compound	space group	method	energy of formation [eV per atom]	lab value
Ta₃Os₃BeSi₂	P6̄2m	r2SCAN	-0.6	-
BaCu₂S₂	I4/mmm	HSEsol	-1.2	-
AlO(OH)·H₂O	P1	r2SCAN+rVV10	-1.9	Al2O3(H2O)3 (gibbsite/bayerite, P21/c): formation enthalpy -2586.7 kJ/mol, or -1.9149 eV/atom (298.15 K)
Gd₃MnI₃	P2₁/m	PBE	-0.9	-
Li3Ni4MnO8	P-1	r2SCAN	-1.7	-
Ca₃Si₈P₈Cl₆	P312	r2SCAN+rVV10	-1.1	-
HfCoInAl₄	P4/mmm	r2SCAN	-0.3	-
Co2PdCl6	P-3m1	r2SCAN+U	-0.9	-
DyCo₂B₂	I4/mmm	PBE	-0.6	-
Yb₂ScTaO₆	Fm3̄m	r2SCAN	-3.3	-
Sc₄IrPt₆Ga₆	Im3̄m	r2SCAN	-1.1	-
LiMoO₃	P1̄	r2SCAN	-2.1	-